DFT results

At the hybrid DFT (HSE06) level, neutral antisite manganese on the lanthanum sublattice in La2MnIr3Si4 (lanthanum manganese iridium silicide) (P-4m2) (30-atom cell, chemical potentials of the pure elements) (remark: doubtful: it includes the strain energy of another functional's geometry) shows a formation energy of 3.05 eV. At the DFT (r2SCAN) level, a (0001) slab of Ca2Mg4Zn intermetallic (≈15-Å-thick layer with the outermost Mg substituted by Cd, indices in the ordered crystal's lattice basis) shows a density of states within about 0.2 eV of the Fermi level of 0.653 states/eV per atom. According to DFT (PBEsol), TaCrMo4 intermetallic (P2/m) has a bulk modulus of 262 GPa. According to hybrid DFT (HSE06), Li2CaBr4 (lithium calcium bromide) (C2/m) has a calculated smallest direct gap of 5.927 eV. According to DFT (PBEsol), Rh4Ni intermetallic (R-3m) has a density of states within about 0.2 eV of the Fermi level of 1.452 states/eV per atom, a spin polarisation near the Fermi level of -12.26 %, a shear modulus (Hill average) of 156.0 GPa, a Young's modulus (Hill average) of 394.4 GPa, an elastic constant C11 of 519.0 GPa and an elastic constant C12 of 179.4 GPa. According to SevenNet-l3i5 (machine-learned potential), neutral antisite scandium on the gold sublattice in YScAuAg intermetallic (F-43m) (32-atom cell, chemical potentials of the pure elements) has a formation energy of 1.93 eV. According to PET-OMat-S (machine-learned potential), Co4Ni intermetallic (Immm) has a shear modulus (Hill average) of 95.76 GPa, a Young's modulus (Hill average) of 241.9 GPa, a Poisson's ratio (Hill average) of 0.263, a longitudinal speed of sound in a polycrystal of 5.747 km/s, a transverse speed of sound in a polycrystal of 3.258 km/s and an elastic Debye temperature of 487.4 K. At the mBEEF level, Y6Sc6ON11 (C2) (middle pair) (remark: doubtful: it includes the strain energy of another functional's geometry) shows an interaction energy of the pair (negative for attraction) of 0.315 eV. At the PET-OMat-S (machine-learned potential) level, Fe2CoNiGe8 (iron cobalt nickel germanide) (Immm) shows a volume of 17.1 Å³ per atom. At the DFT (r2SCAN) level, Hg2SrZnO4 (P2/m) shows an energy of mixing from HgZnO2 and HgSrO2 in the R-3m structure of 77.36 meV/atom. According to rMS-RPBEl, carbon-site oxygen in Hf3CSb (Cmcm) (1 out of 6) (remark: doubtful: it includes the strain energy of another functional's geometry) has a substitution energy of -2.09 eV. According to DFT (LDA), Sc5ZrSb6 (scandium zirconium antimonide) (C2/m) has a density of states within about 0.4 eV of the Fermi level of 0.321 states/eV per atom. According to vdW-DF-cx, Sr4Cd2Bi3Sb (strontium cadmium bismuth antimonide) (Cm) (remark: doubtful: it includes the strain energy of another functional's geometry) has a formation energy of -0.83 eV per atom. At the MACE-MPA-0 (machine-learned potential) level, PuSe (Fm-3m) shows a shear modulus (Hill average) of 39.05 GPa, a Young's modulus (Hill average) of 97.27 GPa, an elastic constant C11 of 173.1 GPa, an elastic constant C12 of 8.97 GPa, an elastic constant C44 of 22.54 GPa and a Poisson's ratio (Hill average) of 0.245. At the MS-B86bl level, YPt3As (yttrium platinum arsenide) (I4mm) (remark: doubtful: it includes the strain energy of another functional's geometry) shows a formation energy of -0.90 eV per atom. At the hybrid DFT (HSE06) level, a neutral C-on-Ge antisite (site 3 of 3) in Si6CGe5 (P1) (36-atom cell) shows a calculated widest gap near the Fermi level of 0.925 eV and a calculated gap between filled and empty levels of 0.925 eV.